{"compound": "CH3Cl adsorbed on the Al-terminated Al3Ti(110) surface", "method": "r2SCAN+rVV10//rev-vdW-DF2", "remark": "the same calculation in rev-vdW-DF2 missed its lab check", "adsorption energy (negative if bound) [eV]": -0.33, "formation energy (against CH4(g), HCl(g) and H2(g)) [eV]": 0.62}
{"compound": "H2 adsorbed on Cu(111)", "method": "RPBE//rev-vdW-DF2", "remark": "the same calculation in rev-vdW-DF2 missed its lab check", "adsorption energy (negative if bound) [eV]": 0.02}
{"compound": "H2O adsorbed on α-quartz SiO2(0001) with 9.7 geminal silanols per nm²", "system": "coverage 0.70 per nm², intact", "method": "RPBE-D3//r2SCAN+rVV10", "remark": "the same calculation in r2SCAN+rVV10 missed its lab check", "adsorption energy (negative if bound) [eV]": -0.38}
{"compound": "SiH3CH2CHCH2 adsorbed on Si-terminated IrSi(011) (axes b < a < c)", "method": "r2SCAN+rVV10//rev-vdW-DF2", "remark": "the same calculation in rev-vdW-DF2 missed its lab check; a pose with a barely broken bond is lower; some starts fell apart, so it may be short-lived", "adsorption energy (negative if bound) [eV]": -1.49, "formation energy (against CH4(g), SiH4(g) and H2(g)) [eV]": 1.91}
{"compound": "Al(C2H5)Cl2 adsorbed on Al-terminated Al3Ta(110)", "method": "rev-vdW-DF2", "remark": "this method missed its lab check", "adsorption energy (negative if bound) [eV]": -2.07, "formation energy (against Al(s), CH4(g), HCl(g) and H2(g)) [eV]": -2.83}
{"compound": "CH3* on Al-terminated θ-CuAl2(001) with 10.9 O* per nm² already present", "system": "periodic surface cell of 1.46 square nanometres", "method": "r2SCAN+rVV10//rev-vdW-DF2", "remark": "the same calculation in rev-vdW-DF2 missed its lab check on clean surfaces; the surface itself rearranges; an adsorbed state may be short-lived; the layer has a lower arrangement that the search missed; may include a further rebuilding of the surface", "adsorption energy (negative if bound) [eV]": -2.80, "change in adsorption energy from the clean surface (positive if weaker) [eV]": -0.70}
{"compound": "CH2 adsorbed on Si(100)-(2×1), with one OH and one H on each dimer, and every OH on the same side of the row", "system": "coverage 0.85 per nm², intact", "method": "HSE06-D3//r2SCAN+rVV10", "remark": "not checked against measurements; at best metastable, as a reacted form is lower in r2SCAN+rVV10; a bond of the surface opens", "adsorption energy (negative if bound) [eV]": -1.75}
{"compound": "N2 adsorbed on the Si-terminated Mo5Si3(110) surface", "method": "optB88-vdW//rev-vdW-DF2", "remark": "the same calculation in rev-vdW-DF2 missed its lab check", "adsorption energy (negative if bound) [eV]": -0.50, "formation energy (against NH3(g) and H2(g)) [eV]": 1.05}
{"compound": "surface-bound WOI on silicon-terminated tetragonal WSi2(112)", "method": "rev-vdW-DF2", "remark": "this method missed its lab check", "adsorption energy (negative if bound) [eV]": -6.29, "formation energy (against W(s), HI(g), H2O(g) and H2(g)) [eV]": -2.19}
{"compound": "AlF on the mixed aluminum/iridium-terminated IrAl (110) surface", "method": "RPBE//rev-vdW-DF2", "remark": "the same calculation in rev-vdW-DF2 missed its lab check", "adsorption energy (negative if bound) [eV]": -2.90, "formation energy (against Al(s), HF(g) and H2(g)) [eV]": -2.84}
{"compound": "HBr on the fully Si–H terminated 4H-SiC(0001) surface", "system": "not dissociated, surface concentration 1.02E14 cm-2", "method": "RPBE-D3//r2SCAN+rVV10", "remark": "not checked against measurements", "adsorption energy (negative if bound) [eV]": -0.15}
{"compound": "AsH3 adsorbed on freestanding graphene", "system": "not dissociated, surface concentration 0.77E14 cm-2", "method": "rev-vdW-DF2//r2SCAN+rVV10", "remark": "not checked against measurements", "adsorption energy (negative if bound) [eV]": -0.20}